r2SCAN run on MgScCrS4 (Imma), neutral Sc-on-Mg antisite, 28-atom cell, from the pure elements finished: defect formation enthalpy ΔHf = -0.49 eV
PBEsol run on BiGa3Pt4Sr2 (C222, #21), neutral V_Ga (4-fold site), 30-atom cell, chemical potentials of the pure elements finished: defect formation enthalpy ΔHf = 0.93 eV
HSE06 run on MnRhTe(110) surface (F-43m, #216), slab thickness = 6.4 Å (remark: doubtful: it includes the strain energy of another functional's geometry) finished: E_surf = 0.91 J m-2
r2SCAN run on sodium hexafluoroscandate (P21/c, #14), H_F (site 1 of 3), 1/24 substitution finished: substitution energy = 5.34 eV
LDA run on ordered Zr0.5Ti0.5FeH (C2/m, #12) finished: calculated E_gap = 0.00 eV
HSE06 run on lithium peroxide(110) surface (Pnma, #62), slab thickness = 7.9 Å finished: mean nearest-neighbour distance = 1.691 Å, height difference between the highest and lowest nuclei in the film = 7.885 Å, separation of the closest pair of atoms = 1.475 Å
PET-OMat-S (machine-learned potential) run on AlCrMgO4 spinel (Imma, #74) (remark: doubtful: it relaxed to a cell whose proportions differ from the given one's by over 8%) finished: Hill-averaged shear modulus GH = 71.48 GPa, Young's modulus (Voigt–Reuss–Hill average) = 186.3 GPa, highest zone-center phonon frequency of the computed cell = 727.9 cm-1, Poisson's ratio νH in the Hill approximation = 0.303, vL (polycrystal) = 8.102 km s⁻¹, shear sound speed (polycrystalline) = 4.306 km s⁻¹
r2SCAN run on Mg4Zn3(0001) surface (P63/m, #176), slab thickness = 6.9 Å finished: mean nearest-neighbour distance = 2.776 Å, height difference between the highest and lowest nuclei in the film = 5.102 Å, separation of the closest pair of atoms = 2.664 Å
r2SCAN run on ordered MnGa0.25Al0.75 (Pmmm, #47), neutral V_Mn (next to 8 Al and 4 Mn), 32-atom host supercell finished: average outward breathing displacement of the defect's nearest neighbours = 0.006 Å, largest host-atom relaxation distance = 0.042 Å
r2SCAN run on Ni3O6Tl(010) surface (C2/m, #12), slab thickness = 12.7 Å finished: calculated E_gap = 0.19 eV
HSE06 run on ordered In0.5Ga0.5P0.5Sb0.5 (P-4m2, #115) finished: calculated largest energy gap near the Fermi level = 0.416 eV, calculated ε(lowest unoccupied) − ε(highest occupied) = 0.416 eV
AM05 run on Co2Al5 (P63/mmc) finished: D(E) averaged from about 0.4 eV below to about 0.4 eV above EF = 0.287 states/eV per atom
HSE12 run on AlLa5Zn4(101) surface (P4/mmm, #123), slab thickness = 10.9 Å finished: WF = 3.06 eV
rVV10 run on Br6CuMn (C2/m, #12), Ag_Cu, 1/4 substitution finished: substitution energy = 0.27 eV
rVV10 run on Ca2HgI4 (R-3m, #166), 2D slab, layer number N = 1 finished: electron band mass = 0.62 m_e
PBEsol run on ZrVTe4, Br substituting for Te (next to 1 V and 2 Zr) in a sheet, 1 in 24 finished: D(E) averaged from about 0.4 eV below to about 0.4 eV above EF = 0.584 states/eV per atom, spin polarization near the Fermi level = 35.48 %, largest on-site spin moment = 1.604 μ_B